Calculated properties

HCOOH adsorbate on Ru(0001) predosed with 1.3 dmpd per square nanometre, 1.59 nm² cell, dmpd: 2,4-dimethylpentadienyl; r²SCAN+rVV10//rev-vdW-DF2 (remark: the same calculation in rev-vdW-DF2 missed its lab check on clean surfaces); adsorption energy (negative if bound) -0.90 eV
surface step Al(CH$_3$)$_2$Cl* → Al(CH$_3$)Cl* + CH$_3$* on aluminum/copper-terminated η2-CuAl(001), cell axes b < c < a; harmonic transition-state theory on optB88-vdW//rev-vdW-DF2 (remark: the same calculation in rev-vdW-DF2 missed its lab check on barriers); log10 of the forward rate constant in s⁻¹ (200 °C) 7.2; log10 of the forward rate constant in s⁻¹ (300 °C) 8.2; log10 of the forward rate constant in s⁻¹ (400 °C) 8.9; log10 of the backward rate constant in s⁻¹ (300 °C, per site at unit coverages) 5.6; log10 of the reaction probability per collision from the gas (300 °C) 0.0
bare Ti(0001), F atom (bonded to 3 Ti of the surface; one of 2 alike) of reacted hexafluoroacetylacetone (enol) (split into C5HF4O2 (on Ti), 2 × F (on Ti) and H (on Ti)), coverage 0.84 per nm²; r²SCAN ΔSCF on r²SCAN+rVV10 geometries (remark: its lab check passed, but had no case like this; other products may be lower); core-level F 1s binding energy (from the Fermi level, calibrated to one measured line) 685.85 eV
Si_C substitutional defect near the nitrided SiO$_2$/4H-SiC(11-20) interface, site coordinated to 4 Si in the 4H-SiC layer, at a distance of 5.3 Å from interface 2; TASK (remark: one site in one model; one charge is only metastable; the same calculation in HSE06 missed its lab check); transition level above valence band of 4H-SiC (+2/+1) -0.46 eV
amorphous HfSiO4, reaction Hf-O + H2S → Hf-SH + H-O of one molecule with one Hf-O bond, at one 1.97 Å bond picked for a low product, with the attacked Hf bonded to 6 O, and the leaving O to 2 Hf at an angle of 107° to the bond; r²SCAN+rVV10 (remark: barely checked against measurements; a learned potential made the glass; other bonds change too; probably about 0.2 eV too low, to judge by coupled cluster on molecules; the search is unsure in glasses with a metal; includes the molecule's move from another atom, where it may react more easily; the attacked bond doesn't fully break); activation barrier (from the molecule's lowest state beside the bond) 0.91 eV
OH-terminated α-cristobalite SiO$_2$(101) with 4.9 single Si-OH groups per nm², band of the bend of OH bonded to Si (mixed with the Si-O stretch of OH bonded to Si; motion of the slab's own bonds; the lower in wavenumber of 2 such; one mode per cell) at the reacting site after the step O-SiMe3* + [AlMe2(OiPr)]2 → O-Al2Me3(OiPr)2* + SiMe4 (earlier: SiMe3(NMe2) binds at O-H and loses NMe2 as HNMe2), 1.6 nm² per periodic cell; rev-vdW-DF2 (remark: not checked against measurements; the product may have lower forms); infrared intensity (per cell, field normal to the surface) 0.2 km/mol
monoclinic HfO$_2$, H$_{\mathrm{i}}$–In$_{\mathrm{Hf}}$ center, N↑ − N↓ equivalent to 1 μB at q = -1 and 0 μB at q = -2, higher-lying local minimum at q = -2; r2SCAN (remark: one charge is never the lowest (negative U); the pair isn't bound at some charges; one charge would lose its carrier to a band; from an extrapolated curve; such values missed their lab check); relaxation energy (charge -2, from the geometry of charge -1) 0.37 eV; Huang Rhys factor (charge -2, from the geometry of charge -1) 7.7
anatase polymorph of TiO$_2$ with 1 B and 1 Ta incorporated substitutionally at Ti sites for every 16 formula units, most stable of the configurations tested, unstressed, P1 space group; PBEsol (remark: not checked against measurements); lowest zone-center optical phonon (48-atom cell, no LO-TO splitting) 65 cm-1; highest zone-center optical phonon (48-atom cell, no LO-TO splitting) 1286 cm-1